Calculated properties

At the r²SCAN+rVV10 on rescaled r²SCAN geometries level, O migration by the interstitial mechanism in VSi2 (space group P6222) (remark: not checked against measurements; a lower path may have been missed; by separate channels that join only at a higher energy) shows an E_m in the (001) plane (w/o ZPE) of 0.41 eV and a ZPE-corrected (001) in-plane migration barrier (ZPE from r2SCAN) of 0.38 eV.
At the r²SCAN+rVV10 on rescaled r²SCAN geometries level, interstitial helium (He_i) diffusion in tungsten disilicide (space group I4/mmm, #139) (remark: not checked against measurements) shows an E_m in the (001) plane (w/o ZPE) of 0.58 eV and a ZPE-corrected (001) in-plane migration barrier (ZPE from r2SCAN) of 0.52 eV.